Simulation summary

Crystal & System & Method & Remark & Integral reaction energy at this coverage, averaged from zero coverage [eV] \\
\hline
Cu(111) surface carrying 6.1 adsorbed chlorine atoms per nm², with no termination before adsorption & reaction HCl(g) → Cl(surface) + 1/2 H2(g), surface unit cell of 0.66 nm² & r2SCAN+rVV10 & this method missed its lab check & -1.38 \\
restructured amorphous Si3N4 surface bearing NH2 and NH following exchange of 3.4 NH2 per nm² for chlorine & reaction NH2(surface) + 1/2 Cl2(g) → Cl(surface) + 1/2 N2(g) + H2(g), surface unit cell of 1.16 nm² & r2SCAN+rVV10 & not checked against measurements; a rebuilt layer, which a real surface needn't reach; its edge-sharing tetrahedra may be unusually reactive; one patch of a glass that a learned potential made & -0.34 \\